Calculated properties

HSE06 with spin–orbit coupling gives In0.625Ga0.375As0.5625P0.4375/In0.25Al0.6875Ga0.0625As on InP(001) a conduction-band offset (In0.25Al0.6875Ga0.0625As minus In0.625Ga0.375As0.5625P0.4375) of 0.633 eV, a valence-band offset (In0.625Ga0.375As0.5625P0.4375 minus In0.25Al0.6875Ga0.0625As) of 0.151 eV, a calculated Eg(In0.625Ga0.375As0.5625P0.4375) of 0.915 eV and a calculated Eg(In0.25Al0.6875Ga0.0625As) of 1.70 eV. HSE06 with spin–orbit coupling gives the GaAs0.25Sb0.75/In0.0625Al0.9375As heterojunction on a (110) In0.3Ga0.7As substrate a conduction-band offset (In0.0625Al0.9375As minus GaAs0.25Sb0.75) of 0.124 eV, a valence-band offset (GaAs0.25Sb0.75 minus In0.0625Al0.9375As) of 1.33 eV, a calculated Eg(GaAs0.25Sb0.75) of 0.469 eV and a calculated Eg(In0.0625Al0.9375As) of 1.92 eV. HSE06 with spin–orbit coupling gives Al0.625Ga0.375N/AlN on AlN(0001) a conduction-band offset (AlN minus Al0.625Ga0.375N) of 0.644 eV, a calculated Eg(Al0.625Ga0.375N) of 4.69 eV and a calculated Eg(AlN) of 5.64 eV. HSE06 with spin–orbit coupling predicts that Al0.3125Ga0.6875As/In0.25Al0.75P on GaAs(001) has a conduction-band offset (In0.25Al0.75P minus Al0.3125Ga0.6875As) of -0.337 eV, a valence-band offset (Al0.3125Ga0.6875As minus In0.25Al0.75P) of 0.668 eV, a calculated Eg(Al0.3125Ga0.6875As) of 1.72 eV and a calculated Eg(In0.25Al0.75P) of 2.05 eV. a dielectric-dependent hybrid with spin–orbit coupling predicts that NaSbO3/AgNbO3 on NdGaO3(001) (remark: this method failed a lab check: barrier for electrons) has a conduction-band offset (AgNbO3 minus NaSbO3) of 0.290 eV. a dielectric-dependent hybrid with spin–orbit coupling predicts that the La0.5Bi0.5GaO3/La0.5Y0.5GaO3 heterojunction on a (001) La0.5Y0.5GaO3 substrate (remark: this method failed a lab check: barrier for electrons) has a conduction-band offset (La0.5Y0.5GaO3 minus La0.5Bi0.5GaO3) of 1.18 eV. HSE06 with spin–orbit coupling predicts that the InAs/AlAs0.25Sb0.75 heterojunction on a (001) In0.75Al0.25As substrate has a conduction-band offset (AlAs0.25Sb0.75 minus InAs) of 1.19 eV, a valence-band offset (InAs minus AlAs0.25Sb0.75) of -0.0842 eV, a calculated Eg(InAs) of 0.316 eV and a calculated Eg(AlAs0.25Sb0.75) of 1.42 eV. HSE06 with spin–orbit coupling predicts that the Al0.375Ga0.625N/In0.25Ga0.75N heterojunction on a (0001) Al0.0625Ga0.9375N substrate has a conduction-band offset (In0.25Ga0.75N minus Al0.375Ga0.625N) of -1.10 eV, a calculated Eg(Al0.375Ga0.625N) of 3.91 eV and a calculated Eg(In0.25Ga0.75N) of 2.29 eV. HSE06 with spin–orbit coupling gives the CdS0.375Se0.5625Te0.0625/ZnSe0.375Te0.625 heterojunction on a (001) ZnTe substrate a conduction-band offset (ZnSe0.375Te0.625 minus CdS0.375Se0.5625Te0.0625) of 0.895 eV, a valence-band offset (CdS0.375Se0.5625Te0.0625 minus ZnSe0.375Te0.625) of -0.628 eV, a calculated Eg(CdS0.375Se0.5625Te0.0625) of 1.43 eV and a calculated Eg(ZnSe0.375Te0.625) of 1.69 eV. HSE06 with spin–orbit coupling gives GaAs0.375Sb0.625/In0.1875Al0.8125As0.8125Sb0.1875 on InP(001) a conduction-band offset (In0.1875Al0.8125As0.8125Sb0.1875 minus GaAs0.375Sb0.625) of 0.300 eV, a valence-band offset (GaAs0.375Sb0.625 minus In0.1875Al0.8125As0.8125Sb0.1875) of 0.742 eV, a calculated Eg(GaAs0.375Sb0.625) of 0.648 eV and a calculated Eg(In0.1875Al0.8125As0.8125Sb0.1875) of 1.69 eV. HSE06 with spin–orbit coupling predicts that the ZnS0.5Te0.5/Al0.75Ga0.25P heterojunction on a (110) GaAs0.71P0.29 substrate (remark: this method failed a lab check: barrier for electrons) has a conduction-band offset (Al0.75Ga0.25P minus ZnS0.5Te0.5) of -0.417 eV. HSE06 with spin–orbit coupling gives the Si0.3125Ge0.6875/Si0.8125Ge0.1875 heterojunction on a (001) Si0.75Ge0.25 substrate a conduction-band offset (Si0.8125Ge0.1875 minus Si0.3125Ge0.6875) of -0.257 eV, a valence-band offset (Si0.3125Ge0.6875 minus Si0.8125Ge0.1875) of 0.494 eV, a calculated Eg(Si0.3125Ge0.6875) of 0.771 eV and a calculated Eg(Si0.8125Ge0.1875) of 1.01 eV. HSE06 with spin–orbit coupling predicts that the In0.5Al0.125Ga0.375As/InAs0.1875P0.8125 heterojunction on a (001) InP substrate has a conduction-band offset (InAs0.1875P0.8125 minus In0.5Al0.125Ga0.375As) of 0.0929 eV, a valence-band offset (In0.5Al0.125Ga0.375As minus InAs0.1875P0.8125) of 0.249 eV, a calculated Eg(In0.5Al0.125Ga0.375As) of 0.825 eV and a calculated Eg(InAs0.1875P0.8125) of 1.17 eV. HSE06 with spin–orbit coupling gives GaAs0.5Sb0.5/Al0.9375Ga0.0625As0.625Sb0.375 on InP(001) a conduction-band offset (Al0.9375Ga0.0625As0.625Sb0.375 minus GaAs0.5Sb0.5) of 0.311 eV, a valence-band offset (GaAs0.5Sb0.5 minus Al0.9375Ga0.0625As0.625Sb0.375) of 0.470 eV, a calculated Eg(GaAs0.5Sb0.5) of 0.741 eV and a calculated Eg(Al0.9375Ga0.0625As0.625Sb0.375) of 1.52 eV. HSE06 with spin–orbit coupling predicts that the Zn0.3125Cd0.6875Se/MgSe0.75Te0.25 heterojunction on a (001) InP substrate has a conduction-band offset (MgSe0.75Te0.25 minus Zn0.3125Cd0.6875Se) of 1.10 eV, a valence-band offset (Zn0.3125Cd0.6875Se minus MgSe0.75Te0.25) of 0.180 eV, a calculated Eg(Zn0.3125Cd0.6875Se) of 1.56 eV and a calculated Eg(MgSe0.75Te0.25) of 2.84 eV. HSE06 with spin–orbit coupling predicts that the In0.5Al0.125Ga0.375As/InP heterojunction on a (001) InP substrate has a conduction-band offset (InP minus In0.5Al0.125Ga0.375As) of 0.183 eV, a valence-band offset (In0.5Al0.125Ga0.375As minus InP) of 0.377 eV, a calculated Eg(In0.5Al0.125Ga0.375As) of 0.825 eV and a calculated Eg(InP) of 1.38 eV. HSE06 with spin–orbit coupling predicts that the In0.5Al0.125Ga0.375As/In0.625Al0.375P heterojunction on a (001) InP substrate has a conduction-band offset (In0.625Al0.375P minus In0.5Al0.125Ga0.375As) of 0.682 eV, a valence-band offset (In0.5Al0.125Ga0.375As minus In0.625Al0.375P) of 0.431 eV, a calculated Eg(In0.5Al0.125Ga0.375As) of 0.825 eV and a calculated Eg(In0.625Al0.375P) of 1.94 eV. HSE06 with spin–orbit coupling gives the In0.25Ga0.75As0.75Sb0.25/In0.25Al0.625Ga0.125As0.375Sb0.625 heterojunction on a (001) InP substrate a conduction-band offset (In0.25Al0.625Ga0.125As0.375Sb0.625 minus In0.25Ga0.75As0.75Sb0.25) of 0.804 eV, a valence-band offset (In0.25Ga0.75As0.75Sb0.25 minus In0.25Al0.625Ga0.125As0.375Sb0.625) of -0.0905 eV, a calculated Eg(In0.25Ga0.75As0.75Sb0.25) of 0.534 eV and a calculated Eg(In0.25Al0.625Ga0.125As0.375Sb0.625) of 1.25 eV. HSE06 with spin–orbit coupling gives the GaAs0.5Sb0.5/AlAs heterojunction on a (001) In0.525Ga0.475P substrate a conduction-band offset (AlAs minus GaAs0.5Sb0.5) of -0.116 eV, a valence-band offset (GaAs0.5Sb0.5 minus AlAs) of 1.24 eV, a calculated Eg(GaAs0.5Sb0.5) of 0.863 eV and a calculated Eg(AlAs) of 1.98 eV. HSE06 with spin–orbit coupling gives the AlP/GaP0.6875Sb0.3125 heterojunction on a (001) GaAs substrate a conduction-band offset (GaP0.6875Sb0.3125 minus AlP) of 0.649 eV, a valence-band offset (AlP minus GaP0.6875Sb0.3125) of -1.08 eV, a calculated Eg(AlP) of 1.89 eV and a calculated Eg(GaP0.6875Sb0.3125) of 1.46 eV. HSE06 with spin–orbit coupling gives In0.8125Ga0.1875As/In0.1875Al0.8125As0.75Sb0.25 on InP(001) a conduction-band offset (In0.1875Al0.8125As0.75Sb0.25 minus In0.8125Ga0.1875As) of 1.02 eV, a valence-band offset (In0.8125Ga0.1875As minus In0.1875Al0.8125As0.75Sb0.25) of 0.194 eV, a calculated Eg(In0.8125Ga0.1875As) of 0.421 eV and a calculated Eg(In0.1875Al0.8125As0.75Sb0.25) of 1.63 eV. HSE06 with spin–orbit coupling gives the In0.25Ga0.75As0.125Sb0.875/In0.125Al0.625Ga0.25As0.1875Sb0.8125 heterojunction on a (001) GaSb substrate a conduction-band offset (In0.125Al0.625Ga0.25As0.1875Sb0.8125 minus In0.25Ga0.75As0.125Sb0.875) of 0.589 eV, a valence-band offset (In0.25Ga0.75As0.125Sb0.875 minus In0.125Al0.625Ga0.25As0.1875Sb0.8125) of 0.351 eV, a calculated Eg(In0.25Ga0.75As0.125Sb0.875) of 0.361 eV and a calculated Eg(In0.125Al0.625Ga0.25As0.1875Sb0.8125) of 1.30 eV. HSE06 with spin–orbit coupling predicts that the In0.1875Ga0.8125Sb/In0.4375Al0.5625As0.5Sb0.5 heterojunction on a (001) GaSb substrate has a conduction-band offset (In0.4375Al0.5625As0.5Sb0.5 minus In0.1875Ga0.8125Sb) of 0.122 eV, a valence-band offset (In0.1875Ga0.8125Sb minus In0.4375Al0.5625As0.5Sb0.5) of 0.570 eV, a calculated Eg(In0.1875Ga0.8125Sb) of 0.425 eV and a calculated Eg(In0.4375Al0.5625As0.5Sb0.5) of 1.12 eV. HSE06 with spin–orbit coupling gives In0.875Ga0.125As/In0.25Al0.75As0.5625Sb0.4375 on In0.75Al0.25As(001) a conduction-band offset (In0.25Al0.75As0.5625Sb0.4375 minus In0.875Ga0.125As) of 1.16 eV, a valence-band offset (In0.875Ga0.125As minus In0.25Al0.75As0.5625Sb0.4375) of 0.0152 eV, a calculated Eg(In0.875Ga0.125As) of 0.353 eV and a calculated Eg(In0.25Al0.75As0.5625Sb0.4375) of 1.53 eV. HSE06 with spin–orbit coupling predicts that the InAs0.3125P0.6875/Hg0.3125Zn0.6875Te heterojunction on a (110) InAs substrate (remark: this method failed a lab check: barrier for electrons) has a conduction-band offset (Hg0.3125Zn0.6875Te minus InAs0.3125P0.6875) of 0.874 eV. HSE06 with spin–orbit coupling gives the In0.1875Ga0.8125As0.6875Sb0.3125/In0.125Al0.875As0.6875Sb0.3125 heterojunction on a (001) InP substrate a conduction-band offset (In0.125Al0.875As0.6875Sb0.3125 minus In0.1875Ga0.8125As0.6875Sb0.3125) of 0.626 eV, a valence-band offset (In0.1875Ga0.8125As0.6875Sb0.3125 minus In0.125Al0.875As0.6875Sb0.3125) of 0.388 eV, a calculated Eg(In0.1875Ga0.8125As0.6875Sb0.3125) of 0.569 eV and a calculated Eg(In0.125Al0.875As0.6875Sb0.3125) of 1.58 eV. HSE06 with spin–orbit coupling predicts that the In0.4375Ga0.5625As/GaAs heterojunction on a (001) GaAs substrate has a conduction-band offset (GaAs minus In0.4375Ga0.5625As) of 0.357 eV, a valence-band offset (In0.4375Ga0.5625As minus GaAs) of 0.163 eV, a calculated Eg(In0.4375Ga0.5625As) of 0.784 eV and a calculated Eg(GaAs) of 1.30 eV. HSE06 with spin–orbit coupling predicts that the In0.8125Ga0.1875As/In0.5Al0.1875Ga0.3125As heterojunction on a (001) InP substrate has a conduction-band offset (In0.5Al0.1875Ga0.3125As minus In0.8125Ga0.1875As) of 0.317 eV, a valence-band offset (In0.8125Ga0.1875As minus In0.5Al0.1875Ga0.3125As) of 0.192 eV, a calculated Eg(In0.8125Ga0.1875As) of 0.421 eV and a calculated Eg(In0.5Al0.1875Ga0.3125As) of 0.931 eV. HSE06 with spin–orbit coupling gives the Zn0.6875Cd0.3125Se/MgSe heterojunction on a (001) CdS0.8125Se0.1875 substrate a conduction-band offset (MgSe minus Zn0.6875Cd0.3125Se) of 0.781 eV, a valence-band offset (Zn0.6875Cd0.3125Se minus MgSe) of 0.946 eV, a calculated Eg(Zn0.6875Cd0.3125Se) of 1.80 eV and a calculated Eg(MgSe) of 3.52 eV. HSE06 with spin–orbit coupling gives Si0.09375Ge0.90625/Si0.28125Ge0.71875 on Si0.375Ge0.625(001) a conduction-band offset (Si0.28125Ge0.71875 minus Si0.09375Ge0.90625) of -0.0701 eV, a valence-band offset (Si0.09375Ge0.90625 minus Si0.28125Ge0.71875) of 0.197 eV, a calculated Eg(Si0.09375Ge0.90625) of 0.802 eV and a calculated Eg(Si0.28125Ge0.71875) of 0.928 eV. HSE06 with spin–orbit coupling gives the In0.1875Ga0.8125As/Al0.4375Ga0.5625As heterojunction on a (001) GaAs substrate a conduction-band offset (Al0.4375Ga0.5625As minus In0.1875Ga0.8125As) of 0.552 eV, a valence-band offset (In0.1875Ga0.8125As minus Al0.4375Ga0.5625As) of 0.329 eV, a calculated Eg(In0.1875Ga0.8125As) of 1.03 eV and a calculated Eg(Al0.4375Ga0.5625As) of 1.92 eV. HSE06 with spin–orbit coupling predicts that the Si0.09375Ge0.90625/Si0.96875Sn0.03125 heterojunction on a (001) Si0.375Ge0.625 substrate has a conduction-band offset (Si0.96875Sn0.03125 minus Si0.09375Ge0.90625) of -0.648 eV, a valence-band offset (Si0.09375Ge0.90625 minus Si0.96875Sn0.03125) of 0.589 eV, a calculated Eg(Si0.09375Ge0.90625) of 0.802 eV and a calculated Eg(Si0.96875Sn0.03125) of 0.743 eV.